When GeInO₆Sb (P4₂nm) is calculated with DFT (r2SCAN), the C11 is 271 GPa, the C12 is 176 GPa, the C13 is 148 GPa, the C33 is 463 GPa, the C44 is 96.8 GPa and the C66 is 208 GPa.
When Al₃GaP₄ (P4̄3m) is calculated with DFT (r2SCAN), the C11 is 138 GPa, the C12 is 65.7 GPa and the C44 is 68.0 GPa.
We ran r²SCAN+rVV10 and HSE06 on CsGdSiS4 (P212121) and found that its C44 is 12.0 GPa, its C55 is 7.6 GPa and its C66 is 16.4 GPa.
When MgZnO2 (Pna21) is calculated with DFT (r2SCAN), the C44 is 47.0 GPa, the C55 is 46.4 GPa and the C66 is 44.6 GPa.
When AuI₄O₁₂Rb (C2) is calculated with DFT (r2SCAN), the C11 is 48.7 GPa, the C12 is 10.8 GPa, the C13 is 8.9 GPa, the C22 is 26.0 GPa, the C23 is 15.5 GPa and the C33 is 51.1 GPa.
When Ag₂CdSSe₃Si (Cm) is calculated with r²SCAN+rVV10 and r²SCAN, the C46 is -0.2 GPa.
When molybdenum sulfoselenide (MoSeS) (P6̄m2) is calculated with r²SCAN+rVV10 and r²SCAN, the C11 is 209 GPa, the C12 is 52.5 GPa, the C13 is 10.9 GPa, the C33 is 48.6 GPa and the C44 is 15.7 GPa.
When Ca₂CdP₂ (Cmc2₁) is calculated with DFT (r2SCAN), the C44 is 33.0 GPa, the C55 is 41.1 GPa and the C66 is 39.3 GPa.
We ran DFT (r2SCAN) on half-Heusler HoPtSb and found that its C11 is 182 GPa, its C12 is 76.6 GPa and its C44 is 56.7 GPa.
We ran DFT (r2SCAN) on Ga₄GeS₇ (Pc) and found that its C44 is 21.2 GPa, its C55 is 14.7 GPa, its C66 is 17.1 GPa, its C15 is -1.2 GPa, its C25 is -0.4 GPa and its C35 is -3.5 GPa.
We ran DFT (r2SCAN) on Cd4BeS5 (I-4) and found that its C16 is 9.2 GPa.
When β-silver gallate is calculated with DFT (r2SCAN), the C11 is 114 GPa, the C12 is 98.2 GPa, the C13 is 104 GPa, the C22 is 183 GPa, the C23 is 112 GPa and the C33 is 139 GPa.
We ran r²SCAN and PBEsol+U on FeS₄Zr₂ (Cm) and found that its C44 is 37.5 GPa, its C55 is 36.9 GPa, its C66 is 36.1 GPa, its C15 is 8.4 GPa, its C25 is -9.1 GPa and its C35 is -19.1 GPa.
We ran r²SCAN+rVV10 and r²SCAN on As₂O₆S (P2₁2₁2) and found that its C44 is 14.9 GPa, its C55 is 4.6 GPa and its C66 is 32.0 GPa.
When Ag2SnTeS2 (Imm2) is calculated with r²SCAN+rVV10 and r²SCAN, the C11 is 79.9 GPa, the C12 is 37.5 GPa, the C13 is 48.7 GPa, the C22 is 71.3 GPa, the C23 is 43.6 GPa and the C33 is 59.5 GPa.
When BaMnO₉Si₃ (P6̄c2) is calculated with r²SCAN+U and HSE06, the C11 is 213 GPa, the C12 is 77.3 GPa, the C13 is 90.3 GPa, the C33 is 236 GPa and the C44 is 68.2 GPa.
When BaBr2F8 (I-4) is calculated with DFT (r2SCAN), the C16 is -6.6 GPa.
We ran DFT (r2SCAN) on Bi₂CaO₆Zr (R3) and found that its C15 is -11.2 GPa.
When B₃GeO₇Rb (Pna2₁) is calculated with DFT (r2SCAN), the C11 is 66.0 GPa, the C12 is 19.9 GPa, the C13 is 17.8 GPa, the C22 is 38.7 GPa, the C23 is 14.6 GPa and the C33 is 124 GPa.
When AlGaP₂ (P4̄m2) is calculated with DFT (r2SCAN), the C11 is 172 GPa, the C12 is 32.0 GPa, the C13 is 64.0 GPa, the C33 is 140 GPa, the C44 is 69.1 GPa and the C66 is 37.7 GPa.
We ran DFT (r2SCAN) on Al₂S₅SeZn₃ (R3) and found that its C15 is -0.6 GPa.
When Cd₂SSe (P4̄m2) is calculated with r²SCAN+rVV10 and r²SCAN, the C11 is 84.5 GPa, the C12 is 38.2 GPa, the C13 is 53.0 GPa, the C33 is 69.1 GPa, the C44 is 22.3 GPa and the C66 is 8.2 GPa.
We ran DFT (r2SCAN) on Ag2InBS4 (I-4) and found that its C16 is 0.3 GPa.
When MgS₂Zn (Pna2₁) is calculated with DFT (r2SCAN), the C11 is 105 GPa, the C12 is 55.3 GPa, the C13 is 44.2 GPa, the C22 is 104 GPa, the C23 is 46.2 GPa and the C33 is 115 GPa.